r2SCAN meta-GGA predicts that MnZrS2 (P63/mmc) has a mass density of 5.02 g cm⁻³, a cohesive energy of 5.16 eV per atom and a total density of states (TDOS) at E_F of 0.07 per eV per atom.